TiPSe in Immm
functional: PBEsol
elastic Debye temperature: 540.3 K